{"formula": "second intermediate in the aqueous cleavage of the Si-Si bond of Si(OH)2-Si on an edge of a ten-atom cage cut from silicon and capped with H, as on a (100) face (a cluster model of silicon) by F⁻ with NH4⁺", "case": "3 further explicit waters, etchant at 1 mol/L, its parts already together, associative path; at this point: with the bond broken and a new group on the center", "xc": "B3LYP-D4/C-PCM", "interatomic distance r(Si-Si) for the bond to the departing group [Å]": 4.115, "Si–F bond distance (new bond) [Å]": 1.631, "angle between the newly formed bond and the leaving-group bond [deg]": 146}
{"formula": "first transition state in the aqueous oxidation of the Si-Si bond of SiF3-SiF3 (a cluster model of silicon) by H2O2", "case": "3 further explicit waters, etchant at 1 mol/L, multistep oxidation; at this point: Si-O forms", "xc": "B3LYP-D4/C-PCM", "interatomic distance r(Si-Si) for the bond to the departing group [Å]": 2.301, "imaginary frequency magnitude [cm-1]": 116}
{"formula": "second transition state in the aqueous cleavage of the Si-Si bond of Si(OSiH3)(SiH3)2-SiH3 (a cluster model of silicon under its native oxide) by OH⁻", "case": "3 further explicit waters, etchant at 1 mol/L, associative path; at this point: Si-Si breaks", "xc": "B3LYP-D4/C-PCM", "interatomic distance r(Si-Si) for the bond to the departing group [Å]": 3.747, "imaginary frequency magnitude [cm-1]": 31}
{"formula": "first transition state in the aqueous oxidation of the Si-Si bond of Si(SiH3)(OH)2-SiH3 (a cluster model of silicon) by HO2⁻", "case": "2 further explicit waters, etchant at 1 mol/L, multistep oxidation; at this point: Si-O forms", "xc": "B3LYP-D4/C-PCM", "interatomic distance r(Si-Si) for the bond to the departing group [Å]": 2.353, "imaginary frequency magnitude [cm-1]": 55, "r(Si–O, forming) [Å]": 2.376, "∠(incoming group···central atom–leaving group) [deg]": 77}
{"formula": "the first transition state in the aqueous cleavage of the Si-Si bond of SiH(SiH3)2-SiH3 (a cluster model of silicon) by OH⁻", "case": "6 further explicit waters, etchant at 1 mol/L, associative path; at this point: Si-O forms", "xc": "B3LYP-D4/C-PCM", "interatomic distance r(Si-Si) for the bond to the departing group [Å]": 2.411, "imaginary frequency magnitude [cm-1]": 110, "r(Si–O, forming) [Å]": 2.240, "∠(incoming group···central atom–leaving group) [deg]": 176}
{"formula": "second intermediate in the aqueous cleavage of the Si-Si bond of SiH-Si at a corner of a ten-atom cage cut from silicon and capped with H, as on a (111) face (a cluster model of silicon) by NH2O⁻", "case": "3 further explicit waters, etchant at 1 mol/L, associative path; at this point: with the bond broken and a new group on the center", "xc": "B3LYP-D4/C-PCM", "interatomic distance r(Si-Si) for the bond to the departing group [Å]": 3.412, "Si–O bond distance (new bond) [Å]": 1.703, "angle between the newly formed bond and the leaving-group bond [deg]": 79}
{"formula": "intermediate in the aqueous cleavage of the Si-Si bond of SiHF2-SiH3 (a cluster model of silicon) by water (helped by H3PO4)", "case": "3 further explicit waters, etchant at 1 mol/L, associative path; at this point: adduct", "xc": "B3LYP-D4/C-PCM", "interatomic distance r(Si-Si) for the bond to the departing group [Å]": 2.354, "Si–O bond distance (new bond) [Å]": 1.706, "angle between the newly formed bond and the leaving-group bond [deg]": 119}
{"formula": "second intermediate in the aqueous cleavage of the Si-Si bond of Si(OH)F-Si on an edge of a ten-atom cage cut from silicon and capped with H, as on a (100) face (a cluster model of silicon) by water (helped by NH3)", "case": "3 further explicit waters, etchant at 1 mol/L, associative path; at this point: with the bond broken and a new group on the center", "xc": "B3LYP-D4/C-PCM", "interatomic distance r(Si-Si) for the bond to the departing group [Å]": 4.119}
{"formula": "transition state in the aqueous oxidation of the Si-Si bond of Si(OH)2-Si on an edge of a ten-atom cage cut from silicon and capped with H, as on a (100) face (a cluster model of silicon) by ClO⁻", "case": "3 further explicit waters, etchant at 1 mol/L, one-step oxidation; at this point: 2 Si-O bonds form, Si-Si breaks and O-Cl breaks", "xc": "B3LYP-D4/C-PCM", "interatomic distance r(Si-Si) for the bond to the departing group [Å]": 2.363, "imaginary frequency magnitude [cm-1]": 134, "r(Si–O, forming) [Å]": 2.298, "∠(incoming group···central atom–leaving group) [deg]": 78}
{"formula": "the third transition state in the aqueous cleavage of the Si-Si bond of Si(OH)F-Si on an edge of a ten-atom cage cut from silicon and capped with H, as on a (100) face (a cluster model of silicon) by OH⁻ with N(CH3)4⁺", "case": "3 further explicit waters, etchant at 1 mol/L, its parts already together, associative path; at this point: H transfer", "xc": "B3LYP-D4/C-PCM", "interatomic distance r(Si-Si) for the bond to the departing group [Å]": 4.220, "imaginary frequency magnitude [cm-1]": 1019}
{"formula": "third intermediate in the aqueous cleavage of the Si-Si bond of SiHF2-SiH3 (a cluster model of silicon) by HF2⁻ with NH4⁺", "case": "3 further explicit waters, etchant at 1 mol/L, its parts already together, associative path; at this point: with the bond broken and a new group on the center", "xc": "B3LYP-D4/C-PCM", "interatomic distance r(Si-Si) for the bond to the departing group [Å]": 5.394}